DFT results

rev-vdW-DF2 run on the reaction CHCHC(CHC)CHC* → CCHC(CHC)CHC* + H* on Co(0001) (remark: not checked against measurements) finished: reaction energy (each species adsorbed separately) = 0.02 eV
RPBE//rev-vdW-DF2 run on surface decomposition of CH3C(CH2)OH* to CH3C(CH)OH* + H* on the Al termination of RuAl(100) (remark: not checked against measurements) finished: reaction energy (each species adsorbed separately) = 0.17 eV
rev-vdW-DF2 run on surface reaction of acac ligands with adsorbed CH3CH2OH to adsorbed Hacac and CH3CH2O on Mo(110), Hacac: acetylacetone (enol), acac: acetylacetonate (remark: not checked against measurements) finished: reaction energy (each species adsorbed separately) = -0.37 eV
optB88-vdW//rev-vdW-DF2 run on bond cleavage in CH3CCH2* yielding CH2CCH2* + H* on ε-TaN(10-11) terminated by N atoms (remark: not checked against measurements) finished: reaction energy (each species adsorbed separately) = -0.86 eV
r2SCAN+rVV10 run on bare TiN(100), reaction MoCp2H2 → MoH2(C5H5)* + C5H5* (MoCp2H2 = bis(cyclopentadienyl)dihydridomolybdenum), 1.16 nm² cell (remark: not checked against measurements) finished: reaction energy (from the separated reactants to the adsorbed products) = -2.32 eV
RPBE//rev-vdW-DF2 run on elementary step TaCl5* + AlCl2* → TaCl4* + AlCl3* on Al-terminated Al3Ta(110) (remark: this method puts whole depositions too far uphill; the program warned about an electronic state) finished: reaction energy (each species adsorbed separately) = -1.34 eV
rev-vdW-DF2//r2SCAN+rVV10 run on H-terminated Si(001)-(2×1) with one C atom in the nearest equivalent surface site not bonded to the reaction site, reaction H* + H* → H2(g) (recombinative desorption) at neighbouring atoms of two dimers in one row (Si-H and Si-H), periodic surface cell, 2.36 nm² (remark: not checked against measurements) finished: reaction energy (to the separated products) = 2.22 eV, reaction energy (to the adsorbed products, before desorption) = 2.13 eV, desorption energy of the gaseous product = 0.08 eV
RPBE//r2SCAN+rVV10 run on silicon (100)-(2×1) with a single hydrogen on each dimer atom, etch step (*Si)SiCl3 → *SiCl + SiCl2(g) (SiCl2 leaving; once the site has reacted with 2 HCl), 1.18 nm^2 surface supercell (remark: r2SCAN+rVV10 missed its lab check on desorption) finished: reaction energy (to the separated products) = 0.73 eV, desorption energy of the gaseous product = -0.16 eV
r2SCAN+rVV10 run on bare copper(111), reaction Hacac → acac* + H* (by O-H scission; Hacac = acetylacetone (enol)), simulation cell cross-section 0.88 nm² (remark: not checked against measurements) finished: reaction energy (from the separated reactants to the adsorbed products, with the surface annealed) = -1.01 eV
rev-vdW-DF2//r2SCAN+rVV10 run on bare Ru(0001), reaction Ru(EtCp)2 → C14H17Ru* + H* (by C-H scission; Ru(EtCp)2 = bis(ethylcyclopentadienyl)ruthenium) at a full inhibitor layer of HCOOH (bound by HCOOH → CHO2* + ½ H2; 7.6 per nm²), less one molecule per cell,, 1.57 nm² cell (remark: not checked against measurements) finished: reaction energy (from the separated reactants to the adsorbed products) = 0.74 eV
rev-vdW-DF2 run on dissociation step *CCHCHCHCC → *CCHCHCHC + *C on the (111) facet of Ir (remark: not checked against measurements) finished: reaction energy (each species adsorbed separately) = -0.56 eV
r2SCAN+rVV10//rev-vdW-DF2 run on surface decomposition of SiHI* to SiI* + H* on the Si termination of Mo3Si(110) (remark: not checked against measurements) finished: reaction energy (each species adsorbed separately) = 0.15 eV